Relaxed structures from a DFT study of these cases:
- the Σ3 (111)[1-10] symmetric tilt grain boundary in CsCl-type RhAl; pulled along its normal at 0 K with the lateral lattice held, 28-site bicrystal 4.2 Å across at its narrowest with boundaries 12 Å apart
- a perfect crystal of CsCl-type RhAl; pulled normal to (111) at 0 K with the lateral lattice held and no shear, in its smallest cell

They can include metastable forms, forms that only their symmetry keeps from distorting, and reference structures, such as a clean host or a free molecule. Many lattices were held, and may come from another functional. Learned potentials proposed many of the starting structures, and made any amorphous part.

A periodic cell (14 Al and 14 Rh atoms), relaxed in r2SCAN with the lattice held, which leaves a tensile stress of 0.1 GPa along z:
28
Lattice="4.2119 0 0 2.1059 3.6476 0 0 0 24.8646" pbc="T T T"
Rh 2.105 1.217 0.006
Al 2.105 3.646 1.228
Rh 4.212 2.431 1.941
Al 2.105 1.215 2.715
Rh 2.105 3.646 3.684
Al 4.212 2.431 4.486
Rh 2.106 1.215 5.365
Al 0.001 0 6.223
Rh 4.213 2.432 7.08
Al 2.107 1.216 7.959
Rh 0.002 0 8.761
Al 4.213 2.432 9.729
Rh 2.107 1.216 10.504
Al 0.002 0 11.216
Rh 4.21 2.433 12.439
Al 4.209 0.004 13.661
Rh 2.103 1.218 14.373
Al 4.209 2.434 15.148
Rh 4.209 0.003 16.116
Al 2.103 1.218 16.918
Rh 4.209 2.434 17.797
Al 4.209 0.002 18.655
Rh 2.102 1.218 19.512
Al 4.208 2.433 20.391
Rh 4.207 0.001 21.193
Al 2.102 1.217 22.162
Rh 4.209 2.433 22.936
Al 4.207 0.002 23.648

A periodic cell (14 Al and 14 Rh atoms), relaxed in r2SCAN with the lattice held, which leaves a tensile stress of 8.5 GPa along z:
28
Lattice="4.2119 0 0 2.1059 3.6476 0 0 0 25.6106" pbc="T T T"
Rh 2.105 1.214 0.008
Al 6.315 3.644 1.266
Rh 4.21 2.428 2.049
Al 2.103 1.212 2.817
Rh 6.315 3.644 3.803
Al 4.209 2.428 4.635
Rh 2.103 1.212 5.535
Al 6.316 3.645 6.411
Rh 4.21 2.429 7.286
Al 2.104 1.213 8.186
Rh 2.104 3.645 9.018
Al 4.21 2.429 10.004
Rh 2.103 1.214 10.772
Al 6.316 3.646 11.555
Rh 4.207 2.429 12.813
Al 6.316 3.646 14.072
Rh 2.103 1.213 14.854
Al 4.209 2.429 15.622
Rh 6.316 3.645 16.608
Al 2.103 1.213 17.44
Rh 4.209 2.429 18.34
Al 6.315 3.645 19.216
Rh 2.103 1.213 20.091
Al 4.209 2.429 20.991
Rh 6.314 3.645 21.823
Al 2.103 1.213 22.809
Rh 4.209 2.429 23.577
Al 6.314 3.645 24.36

A periodic cell (14 Al and 14 Rh atoms), relaxed in r2SCAN with the lattice held, which leaves a tensile stress of 14.7 GPa along z:
28
Lattice="4.2119 0 0 2.1059 3.6476 0 0 0 26.3565" pbc="T T T"
Rh 2.11 1.222 0.011
Al 4.211 0.004 1.303
Rh 4.212 2.436 2.158
Al 2.105 1.22 2.924
Rh 4.21 0.003 3.926
Al 4.211 2.435 4.782
Rh 2.104 1.219 5.705
Al 4.21 0.003 6.597
Rh 4.21 2.435 7.489
Al 2.104 1.219 8.411
Rh 4.21 0.003 9.267
Al 4.21 2.435 10.27
Rh 2.104 1.219 11.036
Al 4.21 0.003 11.89
Rh 4.206 2.433 13.183
Al 4.21 0.004 14.481
Rh 2.104 1.219 15.335
Al 4.21 2.435 16.102
Rh 4.211 0.004 17.103
Al 2.104 1.22 17.96
Rh 4.211 2.436 18.882
Al 4.21 0.004 19.775
Rh 2.104 1.219 20.666
Al 4.211 2.436 21.589
Rh 4.21 0.004 22.445
Al 2.105 1.22 23.448
Rh 4.211 2.436 24.213
Al 4.211 0.004 25.069

A periodic cell (14 Al and 14 Rh atoms), relaxed in r2SCAN with the lattice held, which leaves a tensile stress of 19.3 GPa along z:
28
Lattice="4.2119 0 0 2.1059 3.6476 0 0 0 27.1024" pbc="T T T"
Al 4.212 0.006 1.339
Rh 4.212 2.437 2.266
Al 2.106 1.222 3.04
Rh 4.211 0.005 4.055
Al 4.212 2.437 4.928
Rh 2.105 1.222 5.876
Al 4.211 0.006 6.783
Rh 4.211 2.438 7.69
Al 2.105 1.222 8.637
Rh 4.211 0.006 9.511
Al 4.211 2.437 10.525
Rh 2.105 1.221 11.3
Al 4.211 0.005 12.226
Rh 4.212 2.432 13.564
Al 0.002 0.003 14.891
Rh 2.108 1.22 15.817
Al 4.213 2.436 16.589
Rh 0.002 0.004 17.606
Al 2.108 1.22 18.48
Rh 4.214 2.436 19.427
Al 4.214 0.005 20.333
Rh 2.108 1.221 21.241
Al 4.214 2.437 22.188
Rh 4.214 0.005 23.061
Al 2.109 1.222 24.077
Rh 4.215 2.438 24.85
Al 0.004 0.006 25.775
Rh 2.113 1.226 27.092

A periodic cell (14 Al and 14 Rh atoms), relaxed in r2SCAN with the lattice held, which leaves a tensile stress of 17.4 GPa along z:
28
Lattice="4.2119 0 0 2.1059 3.6476 0 0 0 27.8484" pbc="T T T"
Al 4.01 0.462 1.43
Rh 3.965 2.938 2.453
Al 1.876 1.725 3.244
Rh 3.985 0.527 4.229
Al 3.99 2.96 5.079
Rh 1.892 1.75 6.026
Al 4.003 0.537 6.921
Rh 4.008 2.973 7.82
Al 1.909 1.763 8.763
Rh 4.019 0.552 9.617
Al 4.031 2.981 10.595
Rh 1.932 1.779 11.387
Al 4.054 0.515 12.411
Rh 4.343 1.861 14.587
Al 2.244 3.152 15.407
Rh 2.256 0.748 16.459
Al 4.361 1.969 17.251
Rh 2.262 3.201 18.243
Al 2.267 0.772 19.088
Rh 4.379 1.994 20.034
Al 2.279 3.213 20.928
Rh 2.284 0.787 21.828
Al 4.398 2.005 22.769
Rh 2.296 3.224 23.619
Al 2.311 0.791 24.611
Rh 4.419 2.002 25.399
Al 2.337 3.214 26.429
Rh 2.392 0.753 27.278

A periodic cell (14 Al and 14 Rh atoms), relaxed in r2SCAN with the lattice held, which leaves a tensile stress of 21.0 GPa along z:
28
Lattice="4.2119 0 0 2.1059 3.6476 0 0 0 27.4754" pbc="T T T"
Al 4.215 0.011 1.355
Rh 4.216 2.442 2.318
Al 2.11 1.226 3.099
Rh 4.215 0.009 4.119
Al 4.215 2.441 4.999
Rh 2.109 1.225 5.957
Al 4.214 0.01 6.871
Rh 4.215 2.441 7.784
Al 2.108 1.225 8.744
Rh 4.214 0.01 9.622
Al 4.213 2.441 10.648
Rh 2.107 1.225 11.424
Al 4.213 0.01 12.386
Rh 4.211 2.442 13.706
Al 0.006 0.008 15.091
Rh 2.112 1.223 16.057
Al 4.218 2.439 16.839
Rh 0.007 0.008 17.857
Al 2.113 1.223 18.738
Rh 4.219 2.44 19.697
Al 0.007 0.008 20.61
Rh 2.113 1.224 21.523
Al 4.22 2.44 22.483
Rh 0.007 0.008 23.362
Al 2.113 1.225 24.386
Rh 4.22 2.441 25.163
Al 0.007 0.01 26.126
Rh 2.112 1.233 27.466

A periodic cell (14 Al and 14 Rh atoms), relaxed in r2SCAN with the lattice held, which leaves a tensile stress of 17.0 GPa along z:
28
Lattice="4.2119 0 0 2.1059 3.6476 0 0 0 27.6619" pbc="T T T"
Rh 2.575 1.472 0.483
Al 0.449 0.249 1.374
Rh 4.65 2.675 2.368
Al 2.536 1.455 3.158
Rh 0.426 0.237 4.144
Al 4.638 2.67 4.998
Rh 2.531 1.454 5.932
Al 0.427 0.239 6.835
Rh 4.639 2.671 7.724
Al 2.535 1.457 8.671
Rh 0.429 0.242 9.512
Al 4.652 2.68 10.502
Rh 2.548 1.465 11.294
Al 0.459 0.26 12.349
Rh 4.732 2.727 13.155
Al 5.835 3.383 15.368
Rh 1.584 0.93 16.38
Al 3.698 2.151 17.172
Rh 5.798 3.364 18.144
Al 1.588 0.933 19
Rh 3.696 2.151 19.937
Al 5.804 3.368 20.837
Rh 1.592 0.937 21.727
Al 3.703 2.156 22.673
Rh 5.807 3.371 23.521
Al 1.61 0.948 24.518
Rh 3.718 2.166 25.294
Al 5.859 3.397 26.347

A periodic cell (14 Al and 14 Rh atoms), relaxed in PBEsol with the lattice held, which leaves a tensile stress of 0.3 GPa along z:
28
Lattice="4.2043 0 0 2.1021 3.641 0 0 0 24.8199" pbc="T T T"
Rh 2.099 1.213 -0.002
Al 6.3 3.639 1.216
Rh 4.199 2.426 1.922
Al 2.097 1.212 2.703
Rh 6.3 3.639 3.668
Al 4.199 2.426 4.468
Rh 2.097 1.212 5.347
Al 6.301 3.639 6.203
Rh 4.2 2.426 7.059
Al 2.098 1.212 7.938
Rh 6.302 3.64 8.738
Al 4.2 2.426 9.703
Rh 2.098 1.212 10.485
Al 6.303 3.64 11.19
Rh 4.199 2.426 12.408
Al 6.304 3.64 13.625
Rh 2.098 1.212 14.331
Al 4.201 2.426 15.113
Rh 6.303 3.64 16.078
Al 2.099 1.213 16.878
Rh 4.201 2.426 17.756
Al 6.303 3.64 18.613
Rh 2.098 1.212 19.469
Al 4.201 2.426 20.348
Rh 6.302 3.639 21.147
Al 2.099 1.212 22.113
Rh 4.202 2.426 22.894
Al 6.304 3.639 23.6

A periodic cell (14 Al and 14 Rh atoms), relaxed in PBEsol with the lattice held, which leaves a tensile stress of 8.5 GPa along z:
28
Lattice="4.2043 0 0 2.1021 3.641 0 0 0 25.5645" pbc="T T T"
Al 4.192 0 1.252
Rh 4.193 2.428 2.031
Al 2.09 1.215 2.805
Rh 4.191 0 3.787
Al 4.192 2.428 4.616
Rh 2.089 1.214 5.515
Al 4.192 0.001 6.39
Rh 4.192 2.428 7.264
Al 2.09 1.214 8.163
Rh 4.192 0.001 8.993
Al 4.191 2.428 9.975
Rh 2.089 1.214 10.748
Al 4.192 0.001 11.527
Rh 4.19 2.426 12.78
Al 4.193 0 14.034
Rh 2.09 1.214 14.813
Al 4.193 2.428 15.586
Rh 4.194 0.001 16.569
Al 2.091 1.214 17.399
Rh 4.194 2.428 18.297
Al 4.193 0 19.172
Rh 2.091 1.214 20.046
Al 4.193 2.428 20.945
Rh 4.193 0 21.775
Al 2.091 1.214 22.758
Rh 4.194 2.428 23.531
Al 4.193 0 24.31
Rh 2.094 1.215 25.562

A periodic cell (14 Al and 14 Rh atoms), relaxed in PBEsol with the lattice held, which leaves a tensile stress of 14.5 GPa along z:
28
Lattice="4.2043 0 0 2.1021 3.641 0 0 0 26.3091" pbc="T T T"
Rh 2.095 1.215 0.001
Al 4.192 0 1.291
Rh 4.192 2.427 2.143
Al 2.09 1.213 2.914
Rh 6.293 3.64 3.911
Al 4.191 2.427 4.766
Rh 2.089 1.213 5.688
Al 6.293 3.64 6.578
Rh 4.191 2.427 7.469
Al 2.088 1.213 8.39
Rh 6.293 3.64 9.245
Al 4.19 2.426 10.242
Rh 2.088 1.212 11.013
Al 6.292 3.64 11.865
Rh 4.187 2.424 13.153
Al 6.294 3.639 14.445
Rh 2.089 1.212 15.298
Al 4.191 2.425 16.068
Rh 6.294 3.64 17.065
Al 2.09 1.212 17.921
Rh 4.192 2.426 18.842
Al 6.295 3.64 19.733
Rh 2.09 1.212 20.623
Al 4.193 2.426 21.545
Rh 6.295 3.64 22.4
Al 2.091 1.213 23.397
Rh 4.194 2.427 24.168
Al 6.296 3.64 25.02

A periodic cell (14 Al and 14 Rh atoms), relaxed in PBEsol with the lattice held, which leaves a tensile stress of 18.9 GPa along z:
28
Lattice="4.2043 0 0 2.1021 3.641 0 0 0 27.0537" pbc="T T T"
Rh 2.091 1.211 0.004
Al 6.293 3.637 1.321
Rh 4.191 2.423 2.246
Al 2.089 1.209 3.024
Rh 6.293 3.636 4.034
Al 4.19 2.423 4.907
Rh 2.088 1.209 5.852
Al 6.293 3.636 6.757
Rh 4.19 2.422 7.662
Al 2.088 1.208 8.607
Rh 6.292 3.635 9.481
Al 4.19 2.421 10.489
Rh 2.087 1.208 11.268
Al 6.292 3.635 12.194
Rh 4.189 2.42 13.529
Al 6.292 3.636 14.848
Rh 2.088 1.208 15.774
Al 4.19 2.422 16.552
Rh 6.293 3.636 17.561
Al 2.088 1.209 18.434
Rh 4.19 2.422 19.38
Al 6.293 3.636 20.285
Rh 2.088 1.209 21.189
Al 4.191 2.423 22.135
Rh 6.293 3.636 23.008
Al 2.09 1.209 24.015
Rh 4.192 2.423 24.795
Al 6.294 3.637 25.721

A periodic cell (14 Al and 14 Rh atoms), relaxed in PBEsol with the lattice held, which leaves a tensile stress of 13.8 GPa along z:
28
Lattice="4.2043 0 0 2.1021 3.641 0 0 0 27.7983" pbc="T T T"
Al 5.173 2.991 0.893
Rh 3.065 1.77 2.255
Al 0.962 0.557 2.974
Rh 5.167 2.983 4.017
Al 3.064 1.769 4.837
Rh 0.961 0.555 5.771
Al 5.165 2.982 6.634
Rh 3.063 1.768 7.534
Al 0.96 0.553 8.432
Rh 5.164 2.981 9.304
Al 3.062 1.766 10.262
Rh 0.96 0.553 11.003
Al 5.166 2.98 12.09
Rh 5.177 2.995 14.93
Al 0.974 0.568 15.655
Rh 3.075 1.781 16.708
Al 5.176 2.995 17.514
Rh 0.972 0.567 18.474
Al 3.073 1.781 19.307
Rh 5.175 2.994 20.241
Al 0.971 0.567 21.121
Rh 3.073 1.78 22.009
Al 5.175 2.994 22.926
Rh 0.97 0.566 23.775
Al 3.072 1.78 24.718
Rh 5.175 2.994 25.532
Al 0.969 0.565 26.585
Rh 3.072 1.779 27.298

A periodic cell (14 Al and 14 Rh atoms), relaxed in PBEsol with the lattice held, which leaves a tensile stress of 20.6 GPa along z:
28
Lattice="4.2043 0 0 2.1021 3.641 0 0 0 27.4259" pbc="T T T"
Rh 2.09 1.21 0.009
Al 6.292 3.638 1.339
Rh 4.19 2.424 2.3
Al 2.088 1.211 3.083
Rh 6.291 3.637 4.099
Al 4.189 2.424 4.978
Rh 2.087 1.21 5.936
Al 6.291 3.637 6.848
Rh 4.189 2.423 7.759
Al 2.086 1.209 8.717
Rh 6.291 3.637 9.597
Al 4.188 2.423 10.61
Rh 2.086 1.209 11.395
Al 6.29 3.637 12.361
Rh 4.189 2.423 13.735
Al 6.289 3.637 15.054
Rh 2.085 1.21 16.015
Al 4.187 2.423 16.796
Rh 6.29 3.638 17.815
Al 2.085 1.21 18.693
Rh 4.188 2.424 19.651
Al 6.29 3.638 20.563
Rh 2.086 1.21 21.475
Al 4.189 2.424 22.432
Rh 6.291 3.638 23.312
Al 2.087 1.211 24.324
Rh 4.189 2.425 25.11
Al 6.291 3.638 26.074

A periodic cell (14 Al and 14 Rh atoms), relaxed in PBEsol with the lattice held, which leaves a tensile stress of 21.3 GPa along z:
28
Lattice="4.2043 0 0 2.1021 3.641 0 0 0 27.6121" pbc="T T T"
Rh 2.091 1.209 0.02
Al 6.293 3.634 1.346
Rh 4.191 2.42 2.326
Al 2.088 1.207 3.112
Rh 6.291 3.634 4.132
Al 4.189 2.42 5.013
Rh 2.087 1.206 5.977
Al 6.291 3.633 6.891
Rh 4.188 2.42 7.807
Al 2.085 1.206 8.768
Rh 6.29 3.633 9.653
Al 4.187 2.419 10.664
Rh 2.085 1.206 11.456
Al 6.288 3.631 12.441
Rh 4.183 2.413 13.84
Al 6.288 3.629 15.153
Rh 2.084 1.203 16.134
Al 4.185 2.417 16.917
Rh 6.289 3.631 17.939
Al 2.084 1.204 18.82
Rh 4.187 2.418 19.784
Al 6.289 3.632 20.698
Rh 2.085 1.204 21.614
Al 4.188 2.418 22.575
Rh 6.29 3.632 23.46
Al 2.086 1.205 24.471
Rh 4.188 2.419 25.264
Al 6.291 3.633 26.247

A periodic cell (14 Al and 14 Rh atoms), relaxed in RPBE with the lattice held, which leaves a compressive stress of 0.2 GPa along z:
28
Lattice="4.2704 0 0 2.1352 3.6983 0 0 0 25.2103" pbc="T T T"
Rh 2.129 1.229 0.003
Al 6.4 3.694 1.243
Rh 4.266 2.463 1.973
Al 2.13 1.229 2.752
Rh 6.4 3.695 3.735
Al 4.266 2.463 4.547
Rh 2.13 1.23 5.438
Al 6.401 3.696 6.306
Rh 4.266 2.463 7.174
Al 2.131 1.23 8.064
Rh 6.402 3.696 8.877
Al 4.266 2.463 9.858
Rh 2.131 1.23 10.639
Al 6.403 3.696 11.368
Rh 4.264 2.461 12.608
Al 6.4 3.694 13.848
Rh 2.129 1.228 14.578
Al 4.265 2.461 15.357
Rh 6.4 3.694 16.34
Al 2.13 1.228 17.152
Rh 4.265 2.461 18.042
Al 6.4 3.694 18.911
Rh 2.129 1.228 19.778
Al 4.264 2.461 20.669
Rh 6.399 3.693 21.481
Al 2.129 1.227 22.464
Rh 4.264 2.461 23.243
Al 6.398 3.692 23.973

A periodic cell (14 Al and 14 Rh atoms), relaxed in RPBE with the lattice held, which leaves a tensile stress of 7.0 GPa along z:
28
Lattice="4.2704 0 0 2.1352 3.6983 0 0 0 25.9666" pbc="T T T"
Rh 2.133 1.23 0.001
Al 6.399 3.694 1.279
Rh 4.264 2.461 2.081
Al 2.129 1.228 2.853
Rh 6.398 3.694 3.853
Al 4.263 2.461 4.695
Rh 2.128 1.228 5.607
Al 6.398 3.694 6.493
Rh 4.263 2.461 7.379
Al 2.128 1.228 8.291
Rh 6.398 3.694 9.133
Al 4.262 2.461 10.133
Rh 2.127 1.228 10.905
Al 6.398 3.694 11.708
Rh 4.26 2.458 12.985
Al 6.4 3.692 14.262
Rh 2.129 1.227 15.065
Al 4.264 2.46 15.836
Rh 6.4 3.693 16.837
Al 2.13 1.227 17.679
Rh 4.265 2.46 18.591
Al 6.4 3.693 19.476
Rh 2.13 1.227 20.363
Al 4.265 2.46 21.274
Rh 6.4 3.693 22.117
Al 2.13 1.228 23.116
Rh 4.266 2.461 23.888
Al 6.4 3.693 24.691

A periodic cell (14 Al and 14 Rh atoms), relaxed in RPBE with the lattice held, which leaves a tensile stress of 12.2 GPa along z:
28
Lattice="4.2704 0 0 2.1352 3.6983 0 0 0 26.7229" pbc="T T T"
Rh 2.137 1.225 -0.002
Al 2.134 3.688 1.309
Rh 4.269 2.455 2.186
Al 2.133 1.223 2.955
Rh 2.132 3.688 3.971
Al 4.268 2.455 4.837
Rh 2.132 1.222 5.774
Al 2.132 3.688 6.675
Rh 4.267 2.455 7.577
Al 2.132 1.222 8.513
Rh 2.132 3.687 9.38
Al 4.266 2.454 10.394
Rh 2.131 1.221 11.165
Al 2.131 3.687 12.042
Rh 4.262 2.45 13.355
Al 2.131 3.686 14.671
Rh 2.131 1.22 15.547
Al 4.266 2.453 16.317
Rh 2.132 3.686 17.333
Al 2.132 1.221 18.199
Rh 4.267 2.454 19.136
Al 2.132 3.687 20.037
Rh 2.132 1.221 20.939
Al 4.268 2.454 21.875
Rh 2.133 3.687 22.742
Al 2.134 1.222 23.756
Rh 4.269 2.455 24.527
Al 2.134 3.688 25.404

A periodic cell (14 Al and 14 Rh atoms), relaxed in RPBE with the lattice held, which leaves a tensile stress of 16.0 GPa along z:
28
Lattice="4.2704 0 0 2.1352 3.6983 0 0 0 27.4792" pbc="T T T"
Rh 2.135 1.221 -0.001
Al 2.132 3.688 1.348
Rh 4.267 2.455 2.297
Al 2.132 1.222 3.077
Rh 2.131 3.687 4.105
Al 4.266 2.454 4.988
Rh 2.131 1.222 5.949
Al 2.131 3.687 6.865
Rh 4.266 2.454 7.781
Al 2.13 1.221 8.741
Rh 2.13 3.687 9.625
Al 4.265 2.453 10.651
Rh 2.129 1.22 11.432
Al 2.129 3.686 12.383
Rh 4.263 2.454 13.748
Al 6.399 3.687 15.088
Rh 2.128 1.221 16.038
Al 4.263 2.454 16.817
Rh 2.129 3.687 17.846
Al 2.129 1.222 18.728
Rh 4.265 2.454 19.69
Al 2.129 3.687 20.605
Rh 2.13 1.222 21.522
Al 4.265 2.455 22.482
Rh 2.13 3.687 23.366
Al 2.131 1.222 24.391
Rh 4.266 2.455 25.173
Al 2.131 3.687 26.122

A periodic cell (14 Al and 14 Rh atoms), relaxed in RPBE with the lattice held, which leaves a tensile stress of 14.7 GPa along z:
28
Lattice="4.2704 0 0 2.1352 3.6983 0 0 0 28.2355" pbc="T T T"
Al 0.526 0.091 1.507
Rh 4.85 2.564 2.554
Al 2.706 1.319 3.356
Rh 0.58 0.077 4.347
Al 4.849 2.536 5.212
Rh 2.713 1.294 6.168
Al 0.576 0.055 7.078
Rh 4.847 2.513 7.985
Al 2.711 1.271 8.944
Rh 0.578 0.033 9.807
Al 4.835 2.486 10.804
Rh 2.711 1.239 11.604
Al 0.505 0.017 12.655
Rh 3.707 2.501 14.705
Al 5.891 3.695 15.551
Rh 1.635 1.209 16.615
Al 3.776 2.443 17.408
Rh 5.919 3.662 18.419
Al 1.648 1.192 19.277
Rh 3.785 2.417 20.233
Al 5.919 3.643 21.142
Rh 1.65 1.171 22.048
Al 3.783 2.396 23.008
Rh 5.918 3.624 23.861
Al 1.639 1.145 24.873
Rh 3.769 2.376 25.669
Al 5.89 3.586 26.749
Rh 1.564 1.078 27.572

A periodic cell (14 Al and 14 Rh atoms), relaxed in RPBE with the lattice held, which leaves a tensile stress of 17.5 GPa along z:
28
Lattice="4.2704 0 0 2.1352 3.6983 0 0 0 27.8573" pbc="T T T"
Rh 2.13 1.228 0.021
Al 2.132 3.69 1.365
Rh 4.267 2.457 2.351
Al 2.132 1.225 3.137
Rh 2.132 3.69 4.172
Al 4.267 2.457 5.061
Rh 2.131 1.224 6.034
Al 2.131 3.69 6.957
Rh 4.266 2.457 7.88
Al 2.131 1.224 8.852
Rh 2.131 3.69 9.742
Al 4.265 2.456 10.773
Rh 2.13 1.224 11.562
Al 2.13 3.689 12.549
Rh 4.268 2.455 13.93
Al 2.132 3.687 15.293
Rh 2.132 1.222 16.278
Al 4.267 2.455 17.065
Rh 2.132 3.688 18.099
Al 2.132 1.223 18.987
Rh 4.268 2.455 19.961
Al 2.133 3.689 20.884
Rh 2.133 1.223 21.807
Al 4.269 2.456 22.779
Rh 2.133 3.689 23.669
Al 2.134 1.224 24.698
Rh 4.269 2.457 25.489
Al 2.133 3.691 26.477

A periodic cell (14 Al and 14 Rh atoms), relaxed in RPBE with the lattice held, which leaves a tensile stress of 14.4 GPa along z:
28
Lattice="4.2704 0 0 2.1352 3.6983 0 0 0 28.0464" pbc="T T T"
Rh 2.651 0.921 0.671
Al 2.593 3.422 1.48
Rh 4.71 2.198 2.565
Al 2.573 0.967 3.362
Rh 2.563 3.438 4.372
Al 4.699 2.205 5.222
Rh 2.561 0.974 6.185
Al 2.561 3.439 7.083
Rh 4.694 2.207 8
Al 2.559 0.973 8.946
Rh 2.559 3.439 9.811
Al 4.697 2.204 10.814
Rh 2.569 0.967 11.608
Al 2.581 3.424 12.632
Rh 4.725 2.184 13.526
Al 3.794 0.276 15.34
Rh 1.643 1.527 16.415
Al 3.771 2.762 17.199
Rh 3.755 0.306 18.212
Al 1.623 1.538 19.069
Rh 3.754 2.773 20.03
Al 3.755 0.308 20.93
Rh 1.618 1.542 21.844
Al 3.751 2.776 22.793
Rh 3.75 0.311 23.662
Al 1.619 1.54 24.644
Rh 3.742 2.778 25.448
Al 3.793 0.286 26.485

A periodic cell (1 Al and 1 Rh atoms), relaxed in r2SCAN with the lattice held, which leaves a tensile stress of 0.1 GPa along z:
2
Lattice="0 -2.4317 1.7195 2.1059 1.2159 1.7195 -2.1059 1.2159 1.7195" pbc="T T T"
Rh 0 0 0
Al 0 0 2.579

A periodic cell (1 Al and 1 Rh atoms), relaxed in r2SCAN with the lattice held, which leaves a tensile stress of 10.0 GPa along z:
2
Lattice="0 -2.4317 1.7711 2.1059 1.2159 1.7711 -2.1059 1.2159 1.7711" pbc="T T T"
Rh 0 0 0
Al 0 0 2.657
